With AM05, we obtain for Pd2Nb (space group C2/m) an electronic DOS in a window of about ±0.4 eV centered on the Fermi energy of 0.629 states/eV per atom.